CHGNet 0.3.0 (machine-learned potential) gives AlGaIn₂P₄ (space group R3m) (at 3 GPa) a volume of 22.2 Å³/atom. LDA predicts that 4H-Ge (+1.5% biaxial strain in the (10-10) plane) has a calculated band-gap energy of 0.00 eV. PBE predicts that NbTaNa₂O₆ (space group R3) has a volume of 13.3 Å³/atom. PET-MAD-S 1.6+D3(BJ) (machine-learned potential) predicts that ordered CdTe₀.₂₅S₀.₇₅ (space group P4̄3m) has a lowest zone-center optical phonon frequency (negative if imaginary) of 43.71 1/cm. LDA predicts that NbScSr₂O₆ (space group I4/m) has a calculated band-gap energy of 2.98 eV. PBEsol predicts that VRuO₄ (space group Cmmm) (+1% biaxial strain in the (001) plane) has a cell length a of 6.585 Å, a unit-cell parameter b of 6.687 Å, a c-axis lattice parameter of 2.723 Å, a mass per unit volume of 5.982 g/cc, an average nearest-neighbor distance of 1.911 Å and a smallest first-neighbour distance of vanadium of 1.896 Å. In the lab, La2O3 (C-form, Ia-3) shows an optical gap of 5.6 eV (film, onset of strong absorption, UV absorption edge). HSE06 gives A-La₂O₃ a calculated minimum direct band gap of 5.434 eV. PBEsol gives Sc₂YN₃ (space group P3̄m1) a volume of 12.2 Å³/atom. PBEsol predicts that InAuO (space group Cmme) (at 3 GPa) has a calculated band-gap energy of 0.00 eV. PET-MAD-S 1.6+D3(BJ) (machine-learned potential) gives GeS₂ (space group P4₂/nmc) (-4.5% biaxial strain in the (001) plane, other dimensions held) an E_strain of 42.46 meV per atom and an avg. in-plane stress (+ = tension) of -7.480 GPa. PBEsol predicts that NiCo₄Fe₅ (space group P4/mmm) has a mass per unit volume of 8.677 g/cc, an average nearest-neighbor distance of 2.421 Å, a cell length a of 2.809 Å, a c-axis lattice parameter of 13.91 Å and an average distance from the Ni site to its 12 nearest neighbors of 2.550 Å. MACE-MPA-0 (machine-learned potential) gives Ga₃AsSb₂ (space group Imm2) a volume of 27.7 Å³/atom.